Simulation summary

## orthorhombic Ca₃MgAu₂ (space group Immm)
r²SCAN results
interband part of Im ε(ω) at a photon energy of 3 eV: 2.6
interband part of Im ε(ω) at a photon energy of 5 eV: 3.8